ordered CdSe0.4Te0.6 (space group R3m) / HSE12s+SOC / theoretical electronic band gap 0.81 eV; vs experimental value: CdSe0.4Te0.6 (alloy): band gap 1.32 eV (minimum of gap versus composition)
ordered CsLiS0.5Se0.5 (space group P4mm) / hybrid DFT (HSE06) / theoretical electronic band gap 3.50 eV
ordered Cd0.2Hg0.8Se0.8Te0.2 (space group I-4m2) / r²SCAN+SOC / theoretical electronic band gap 0.00 eV
ordered CdSe0.25Te0.75 (space group P4/mmm) / TASK / theoretical electronic band gap 0.00 eV